DFT results

Compound; Case; Functional; Remark; Result
(0001) facet of hexagonal La₂O₃ bearing 10.0 hydroxyl (OH) groups per square nanometer; "reaction O-H* + Ru(EtCp)2 → O-Ru(EtCp)* + EtCpH (Ru(EtCp)2 = bis(ethylcyclopentadienyl)ruthenium) at a full inhibitor layer of butanethiol (bound by BuSH + OH* → C4H9S* + H2O; 5.8 per nm²), 1.20 nm² surface unit cell, gas-phase pressure of 10 Pa"; transition-state theory on rev-vdW-DF2//r2SCAN+rVV10; "not checked against measurements; crowded by its periodic images; from a constrained structure, not a true saddle; the final products' energy is unknown; the slab has a lower form; the surface has many forms, and lower ones may exist; with estimated vibrations"; "log10 of the net rate per site in s⁻¹ at 150 °C, for this reaction in the absence of competing ones -147.2; log10 of the net rate per site in s⁻¹ at 250 °C, for this reaction in the absence of competing ones -119.4; log10 of the net rate per site in s⁻¹ at 350 °C, for this reaction in the absence of competing ones -100.4"
clean Cu(111); "reaction Ru(dmpd)2 → C14H21Ru* + H* (by C-H scission; Ru(dmpd)2 = bis(2,4-dimethylpentadienyl)ruthenium) at a full inhibitor layer of butanethiol (bound by BuSH → C4H9S* + ½ H2; 6.1 per nm²), less one molecule per cell,, 1.48 nm² surface unit cell, gas-phase pressure of 10 Pa"; transition-state theory on r2SCAN+rVV10; "not checked against measurements; a higher saddle may lie on the way; a product has no bond to the surface, and might desorb; a surface atom is drawn up, over an unknown barrier; an unconfirmed saddle; assumes that the H is carried off; with estimated vibrations"; "log10 of the net rate per site in s⁻¹ at 150 °C, for this reaction in the absence of competing ones -38.5; log10 of the net rate per site in s⁻¹ at 250 °C, for this reaction in the absence of competing ones -31.3; log10 of the net rate per site in s⁻¹ at 350 °C, for this reaction in the absence of competing ones -26.4"
clean Mo(110); "reaction Ta(NtBu)(NMe2)3 → Ta(NtBu)(NMe2)2* + NMe2* (Ta(NtBu)(NMe2)3 = (tert-butylimido)tris(dimethylamido)tantalum) at a full inhibitor layer of aniline (bound by aniline → C6H6N* + ½ H2; 2.6 per nm²), less one molecule per cell,, 1.54 nm² surface unit cell, gas-phase pressure of 10 Pa"; transition-state theory on optB88-vdW//r2SCAN+rVV10; "not checked against measurements; from a constrained structure, not a true saddle; its electronic state is in doubt; the product can fall back, so it assumes a further step that takes 1 s; with estimated vibrations"; "log10 of the net rate per site in s⁻¹ at 150 °C, for this reaction in the absence of competing ones 1.0; log10 of the net rate per site in s⁻¹ at 250 °C, for this reaction in the absence of competing ones -2.4; log10 of the net rate per site in s⁻¹ at 350 °C, for this reaction in the absence of competing ones -5.0"
clean TiN(100); "reaction [C4H6O2]H* + RuO4 → [C4H6O2]ORuO2(OH)* at a full inhibitor layer of butanoic acid (bound by nPrCOOH → C4H7O2* + ½ H2; 5.6 per nm²), 1.78 nm² surface unit cell, gas-phase pressure of 10 Pa"; transition-state theory on r2SCAN+rVV10; "not checked against measurements; an unconfirmed saddle; each molecule is taken to wait as the bound ion; the adsorbed precursor is ionized, so this holds only at about one per cell; the product can fall back, so it assumes a further step that takes 1 s; with estimated vibrations"; "log10 of the net rate per site in s⁻¹ at 150 °C, for this reaction in the absence of competing ones -5.1; log10 of the net rate per site in s⁻¹ at 250 °C, for this reaction in the absence of competing ones -2.4; log10 of the net rate per site in s⁻¹ at 350 °C, for this reaction in the absence of competing ones -2.9"
amorphous HfO₂ with 6.7 OH per 100 Å² of surface; "reaction O-H* + ZrCl4 → O-ZrCl3* + HCl at a full inhibitor layer of aniline (bound by aniline + OH* → C6H6N* + H2O; 4.2 per nm²), less one molecule per cell,, 1.19 nm² surface unit cell, gas-phase pressure of 10 Pa"; transition-state theory on HSE06-D3(BJ)//r2SCAN+rVV10; "not checked against measurements; one patch of a glass that a learned potential made; with estimated vibrations"; "log10 of the net rate per site in s⁻¹ at 150 °C, for this reaction in the absence of competing ones -2.3; log10 of the net rate per site in s⁻¹ at 250 °C, for this reaction in the absence of competing ones 0.6; log10 of the net rate per site in s⁻¹ at 350 °C, for this reaction in the absence of competing ones 2.6"
bare W(110); "reaction AlMe2(OiPr) → AlMe(OiPr)* + Me* (AlMe2(OiPr) = isopropoxodimethylaluminium) at a full inhibitor layer of aniline (bound by aniline → C6H6N* + ½ H2; 2.7 per nm²), 1.48 nm² cell, gas at 10 Pa"; transition-state theory on rev-vdW-DF2//r2SCAN+rVV10; "not checked against measurements; an unconfirmed saddle; the inhibitors move aside, over an unknown barrier; the product can fall back, so it assumes a further step that takes 1 s; the top may be a constrained point on the way into the layer; with estimated vibrations"; "log10 of the net rate per site in s⁻¹ at 150 °C, for this reaction in the absence of competing ones -12.1; log10 of the net rate per site in s⁻¹ at 250 °C, for this reaction in the absence of competing ones -12.8; log10 of the net rate per site in s⁻¹ at 350 °C, for this reaction in the absence of competing ones -13.3"
clean Pt(111); "reaction [C5H4N]* + Hf(NMe2)4 → NMe2* + [C5H4N]Hf(NMe2)3* (Hf(NMe2)4 = tetrakis(dimethylamido)hafnium) at a full inhibitor layer of pyridine (bound by pyridine → C5H4N* + ½ H2; 4.2 per nm²), 1.67 nm² surface unit cell, gas-phase pressure of 10 Pa"; transition-state theory on optB88-vdW//r2SCAN+rVV10; "not checked against measurements; from a constrained structure, not a true saddle; the final products' energy is unknown; with estimated vibrations"; "log10 of the net rate per site in s⁻¹ at 150 °C, for this reaction in the absence of competing ones -41.3; log10 of the net rate per site in s⁻¹ at 250 °C, for this reaction in the absence of competing ones -34.8; log10 of the net rate per site in s⁻¹ at 350 °C, for this reaction in the absence of competing ones -30.4"
amorphous SiO2 with 4.1 OH per nm²; "reaction [C8H17O3P]H* + HfCl4 → [C8H17O3P]HfCl3* + HCl at a full inhibitor layer of octylphosphonic acid (bound by OctPO3H2 + OH* → PC8H18O3* + H2O; 4.1 per nm²), less one molecule per cell,, 1.45 nm² cell, gas at 10 Pa"; transition-state theory on optB88-vdW//r2SCAN+rVV10; "not checked against measurements; a higher saddle may lie on the way; from a constrained structure, not a true saddle; one patch of a glass that a learned potential made; the products lie above the transition state; the reference layer relaxed to a lower form; the separated products may be too high; the slab has a lower form; with estimated vibrations"; "log10 of the net rate per site in s⁻¹ at 150 °C, for this reaction in the absence of competing ones 3.4; log10 of the net rate per site in s⁻¹ at 250 °C, for this reaction in the absence of competing ones 2.8; log10 of the net rate per site in s⁻¹ at 350 °C, for this reaction in the absence of competing ones 2.4"
clean C54-TiSi₂(001) surface; "reaction [C5H7O2]* + Hf(NMe2)4 → NMe2* + [C5H7O2]Hf(NMe2)3* (Hf(NMe2)4 = tetrakis(dimethylamido)hafnium) at a full inhibitor layer of acetylacetone (enol) (bound by Hacac → C5H7O2* + H*; 2.6 per nm²), 1.57 nm² surface unit cell, gas-phase pressure of 10 Pa"; transition-state theory on optB88-vdW//r2SCAN+rVV10; "not checked against measurements; from a constrained structure, not a true saddle; other bonds change too; the product can fall back, so it assumes a further step that takes 1 s; the slab has a lower form; with estimated vibrations"; log10 of the net rate per site in s⁻¹ at 150 °C, for this reaction in the absence of competing ones -20.6
β-Si3N4(0001) with 6.0 OH and 6.0 NH per nm², carrying the product of Mo(cht)(CO)3 → Mo(cht)(CO)2* + CO; reaction Mo(cht)(CO)2* + H2 → Mo(cht)(CO)2(H2) (which leaves the surface), 1.50 nm² surface unit cell, gas-phase pressure of 10 Pa; transition-state theory on HSE06-D3(BJ)//r2SCAN+rVV10; "not checked against measurements; the precursor's own reaction is doubtful; the slab has a lower form"; "log10 of the net rate per site in s⁻¹ at 150 °C, for this reaction in the absence of competing ones -3.8; log10 of the net rate per site in s⁻¹ at 250 °C, for this reaction in the absence of competing ones -2.4; log10 of the net rate per site in s⁻¹ at 350 °C, for this reaction in the absence of competing ones -1.4; log10 of the net rate per site in s⁻¹ at 450 °C, for this reaction in the absence of competing ones -0.6"
bare amorphous Al2O3; "reaction Ru(dmbd)(CO)3 → RuC9H10O3* (in which its C bonds to the surface's O; Ru(dmbd)(CO)3 = tricarbonyl(2,3-dimethylbutadiene)ruthenium), 1.11 nm² cell, gas at 10 Pa"; transition-state theory on r2SCAN+rVV10; "this method missed its lab check on sticking probabilities; one patch of a glass that a learned potential made; the product can fall back, so it assumes a further step that takes 1 s"; "log10 of the net rate per site in s⁻¹ at 150 °C, for this reaction in the absence of competing ones -0.8; log10 of the net rate per site in s⁻¹ at 250 °C, for this reaction in the absence of competing ones -3.7; log10 of the net rate per site in s⁻¹ at 350 °C, for this reaction in the absence of competing ones -5.7; log10 of the net rate per site in s⁻¹ at 450 °C, for this reaction in the absence of competing ones -7.1"
clean Ru(0001); "reaction CoCp2 → C10H9Co* + H* (by C-H scission; CoCp2 = bis(cyclopentadienyl)cobalt) at a full inhibitor layer of acetic acid (bound by AcOH → C2H3O2* + ½ H2; 7.6 per nm²), less one molecule per cell,, 1.57 nm² surface unit cell, gas-phase pressure of 10 Pa"; transition-state theory on rev-vdW-DF2//r2SCAN+rVV10; "not checked against measurements; assumes that the H is carried off; with estimated vibrations"; "log10 of the net rate per site in s⁻¹ at 150 °C, for this reaction in the absence of competing ones -22.2; log10 of the net rate per site in s⁻¹ at 250 °C, for this reaction in the absence of competing ones -18.2; log10 of the net rate per site in s⁻¹ at 350 °C, for this reaction in the absence of competing ones -15.2"
amorphous MoO3 with 4.1 OH per nm² (a model of molybdenum's native oxide), carrying the product of Ru(PhEt)(Et-chd) → Ru(PhEt)* + Et-chd; reaction Ru(PhEt)* + H2 → Ru(H2)* + PhEt, 1.46 nm² cell, gas at 10 Pa; transition-state theory on r2SCAN+rVV10; "not checked against measurements; a lower path may exist; a structure isn't fully relaxed; from a constrained structure, not a true saddle; includes a rearrangement of the surface; its electronic state is in doubt; one patch of a glass that a learned potential made; the precursor's own reaction is doubtful; with estimated vibrations"; "log10 of the net rate per site in s⁻¹ at 150 °C, for this reaction in the absence of competing ones -6.4; log10 of the net rate per site in s⁻¹ at 250 °C, for this reaction in the absence of competing ones -3.8; log10 of the net rate per site in s⁻¹ at 350 °C, for this reaction in the absence of competing ones -2.4; log10 of the net rate per site in s⁻¹ at 450 °C, for this reaction in the absence of competing ones -1.5"
4H-SiC(0001), with one H on each top Si atom; reaction Si-H* + Hf(MeCp)2Me(OMe) → Si-Hf(MeCp)2(OMe)* + CH4 (Hf(MeCp)2Me(OMe) = methoxo(methyl)bis(methylcyclopentadienyl)hafnium), 0.98 nm² cell, gas at 10 Pa; transition-state theory on r2SCAN+rVV10; "this method missed its lab check on sticking probabilities; a lower path may exist; on the hexagonally stacked one of this polytype's two terraces"; "log10 of the net rate per site in s⁻¹ at 150 °C, for this reaction in the absence of competing ones -24.6; log10 of the net rate per site in s⁻¹ at 250 °C, for this reaction in the absence of competing ones -20.4; log10 of the net rate per site in s⁻¹ at 350 °C, for this reaction in the absence of competing ones -17.5; log10 of the net rate per site in s⁻¹ at 450 °C, for this reaction in the absence of competing ones -15.4"
Si₀.₅Ge₀.₅(100) surface with each dimer's Si bearing OH and its Ge bearing H, on alternate sides of the dimer row; "reaction Ru(tmm)(CO)3 → Ru(tmm)(CO)2* + CO (Ru(tmm)(CO)3 = tricarbonyl(trimethylenemethane)ruthenium) at a full inhibitor layer of (dimethylamino)trimethylsilane (bound by SiMe3(NMe2) + H* → SiC3H9* + C2H7N; 3.3 per nm²), 1.22 nm² surface unit cell, gas-phase pressure of 10 Pa"; transition-state theory on ωB97M-V//r2SCAN+rVV10; "not checked against measurements; from a constrained structure, not a true saddle; one random arrangement of the alloy; the final products' energy is unknown; with estimated vibrations"; "log10 of the net rate per site in s⁻¹ at 150 °C, for this reaction in the absence of competing ones -70.1; log10 of the net rate per site in s⁻¹ at 250 °C, for this reaction in the absence of competing ones -57.1; log10 of the net rate per site in s⁻¹ at 350 °C, for this reaction in the absence of competing ones -48.1"
model Ru native oxide: disordered RuO₂ overlayer on Ru(0001), 3.8 OH per nm²; "reaction [C4H9O3P]H* + Ru(EtCp)2 → [C4H9O3P]Ru(EtCp)* + EtCpH (Ru(EtCp)2 = bis(ethylcyclopentadienyl)ruthenium) at a full inhibitor layer of butylphosphonic acid (bound by BuPO3H2 + OH* → PC4H10O3* + H2O; 3.8 per nm²), less one molecule per cell,, 1.57 nm² surface unit cell, gas-phase pressure of 10 Pa"; transition-state theory on optB88-vdW//r2SCAN+rVV10; "not checked against measurements; from a constrained structure, not a true saddle; its electronic state is in doubt; one patch of a glass that a learned potential made; the reference layer relaxed to a lower form; with estimated vibrations"; "log10 of the net rate per site in s⁻¹ at 150 °C, for this reaction in the absence of competing ones -12.4; log10 of the net rate per site in s⁻¹ at 250 °C, for this reaction in the absence of competing ones -10.1; log10 of the net rate per site in s⁻¹ at 350 °C, for this reaction in the absence of competing ones -8.6"
wz-CoO(0001) with 5.7 bridging OH nm⁻², as a model of the native oxide on cobalt; reaction O-H* + Ru(cymene)(chd) → O-Ru(cymene)(chd·H)* (Ru(cymene)(chd) = (1,3-cyclohexadiene)(p-cymene)ruthenium), 1.40 nm² surface unit cell, gas-phase pressure of 10 Pa; transition-state theory on r2SCAN+rVV10; "this method missed its lab check on sticking probabilities; a lower path may exist; the product can fall back, so it assumes a further step that takes 1 s"; "log10 of the net rate per site in s⁻¹ at 150 °C, for this reaction in the absence of competing ones -5.6; log10 of the net rate per site in s⁻¹ at 250 °C, for this reaction in the absence of competing ones -7.6; log10 of the net rate per site in s⁻¹ at 350 °C, for this reaction in the absence of competing ones -8.9; log10 of the net rate per site in s⁻¹ at 450 °C, for this reaction in the absence of competing ones -9.9"
clean Co(0001); "reaction C2H5O* + H2 → EtOH + H* at a full inhibitor layer of ethanol (bound by EtOH → C2H5O* + ½ H2; 5.4 per nm²), 1.47 nm² surface unit cell, gas-phase pressure of 10 Pa"; transition-state theory on optB88-vdW//r2SCAN+rVV10; "r2SCAN+rVV10 missed its lab check on layers' densities and losses; a bond of the adsorbed molecule is much longer than in the gas; the loss may only thin the layer"; "log10 of the net rate per site in s⁻¹ at 150 °C, for this reaction in the absence of competing ones -4.5; log10 of the net rate per site in s⁻¹ at 250 °C, for this reaction in the absence of competing ones -3.1; log10 of the net rate per site in s⁻¹ at 350 °C, for this reaction in the absence of competing ones -2.1; log10 of the net rate per site in s⁻¹ at 450 °C, for this reaction in the absence of competing ones -1.4"
OH-terminated a-WO₃ (4.1 OH/nm²) as a model for tungsten native oxide; "reaction C5H13O2Si* + H* → C3H8 + C2H6O2Si* at a full inhibitor layer of trimethoxy(propyl)silane (bound by Si(nPr)(OMe)3 + H* → SiC5H13O2* + CH4O; 2.0 per nm²), 1.46 nm² supercell"; transition-state theory on ωB97M-V//r2SCAN+rVV10; "r2SCAN+rVV10 missed its lab check on layers' densities and losses; a higher saddle may lie on the way; a lower path may exist; a structure isn't fully relaxed; one patch of a glass that a learned potential made; with estimated vibrations"; "log10 of the net rate per site in s⁻¹ at 150 °C, for this reaction in the absence of competing ones -13.9; log10 of the net rate per site in s⁻¹ at 250 °C, for this reaction in the absence of competing ones -8.9; log10 of the net rate per site in s⁻¹ at 350 °C, for this reaction in the absence of competing ones -5.5; log10 of the net rate per site in s⁻¹ at 450 °C, for this reaction in the absence of competing ones -3.0"
clean Rh(111); "reaction SiMe3(NMe2) → C5H14NSi* + H* (by C-H scission; SiMe3(NMe2) = (dimethylamino)trimethylsilane), 0.99 nm² surface unit cell, gas-phase pressure of 10 Pa"; transition-state theory on rev-vdW-DF2//r2SCAN+rVV10; "this method missed its lab check on sticking probabilities; assumes that the H is carried off; its electronic state is in doubt; r2SCAN+rVV10's magnetism here may be an artefact; with estimated vibrations"; "log10 of the net rate per site in s⁻¹ at 150 °C, for this reaction in the absence of competing ones 4.4; log10 of the net rate per site in s⁻¹ at 250 °C, for this reaction in the absence of competing ones 4.3; log10 of the net rate per site in s⁻¹ at 350 °C, for this reaction in the absence of competing ones 4.1; log10 of the net rate per site in s⁻¹ at 450 °C, for this reaction in the absence of competing ones 3.6"
amorphous Ta2O5 with 4.7 OH per nm², carrying the product of O-H* + Mo(NtBu)2(NMe2)2 → O-Mo(NtBu)2(NMe2)* + HNMe2; reaction Mo(NtBu)2(NMe2)* + H2 → MoH(NtBu)(NHtBu)(NMe2)*, 1.27 nm² cell, gas at 10 Pa; transition-state theory on HSE06-D3(BJ)//r2SCAN+rVV10; "not checked against measurements; one patch of a glass that a learned potential made; the product can fall back, so it assumes a further step that takes 1 s; the reference surface relaxed to a lower form; the slab has a lower form; with estimated vibrations"; "log10 of the net rate per site in s⁻¹ at 150 °C, for this reaction in the absence of competing ones -14.9; log10 of the net rate per site in s⁻¹ at 250 °C, for this reaction in the absence of competing ones -11.6; log10 of the net rate per site in s⁻¹ at 350 °C, for this reaction in the absence of competing ones -10.9; log10 of the net rate per site in s⁻¹ at 450 °C, for this reaction in the absence of competing ones -11.0"
clean NiAl(110); reaction BuSH → SH* + C4H9* (BuSH = butanethiol), 0.92 nm² surface unit cell, gas-phase pressure of 10 Pa; transition-state theory on r2SCAN+rVV10; "this method missed its lab check on sticking probabilities; the product can fall back, so it assumes a further step that takes 1 s; with estimated vibrations"; "log10 of the net rate per site in s⁻¹ at 150 °C, for this reaction in the absence of competing ones -1.8; log10 of the net rate per site in s⁻¹ at 250 °C, for this reaction in the absence of competing ones -1.8; log10 of the net rate per site in s⁻¹ at 350 °C, for this reaction in the absence of competing ones -3.4; log10 of the net rate per site in s⁻¹ at 450 °C, for this reaction in the absence of competing ones -4.8"